DFT results

Calculations on the reaction SiH4(g) → SiH3* + H* (dissociative adsorption; SiH3 goes to the P atom and H to the Si atom) at the two atoms of one dimer (bare Si and bare P) on clean Si(001) 2×1 (2.36 nm² simulation cell) with r2SCAN+rVV10 (remark: not checked against measurements) yield an adsorption energy before reaction, E(adsorbed) − E(separated) of -0.10 eV and a reaction energy relative to the separated reactants of -1.56 eV.
Calculations on a free-standing (101) film of 8 cation layers cut from polar orthorhombic (Pca21) HfO2 (polar axis c, with 3 × (O replaced by NH) on each face per 36 Å² cell) with r2SCAN+rVV10 (remark: not checked against measurements; includes the effect of the field from its faces' net charge; it may have no barrier to the lower form; only metastable) yield a surface excess stress per side of the slab, parallel to the 5.01 Å cell axis (negative if compressive) of -3.51 N/m, a surface excess stress per side of the slab, at right angles to the 5.01 Å cell axis (negative if compressive) of 3.02 N/m and a magnitude of the shear component of the excess stress per face along the 5.01 Å axis of 0.63 N/m.
Calculations on the aqueous cleavage of the B-O bond of [B(OH)3-OSiH3]⁻ (a cluster model of borosilicate glass) by water (3 further explicit waters, in pure water, dissociative path) with ωB97M-V/SMD//B3LYP-D4 (remark: this method missed its lab check) yield a gas-phase electronic contribution to the activation free energy at 25 °C of -63.3 kJ mol⁻¹, a solvation contribution to the Gibbs free energy of activation (implicit solvent, 25 °C) of 57.8 kJ mol⁻¹, a zero-point energy contribution to the Gibbs free energy of activation at 25 °C of 5.6 kJ mol⁻¹, a thermal enthalpy part of the Gibbs energy barrier at 25 °C of -1.5 kJ mol⁻¹ and a -TΔS term in the Gibbs free energy barrier at 25 °C of 43.1 kJ mol⁻¹.
Calculations on the gas-phase electron–HfOCl collision process yielding the HfCl⁺ fragment ion, a neutral O atom and 2 free electrons with CCSD(T)//ωB97X-D3(BJ) (remark: not checked against measurements) yield a minimum energy thermochemically required for the reaction at 0 K of 14.52 eV.